Simulation summary

* rhombohedral Al₄PtRu in R3̄m: GGA-PBEsol average DOS within approximately ±0.4 eV of the Fermi level 0.449 states/eV per atom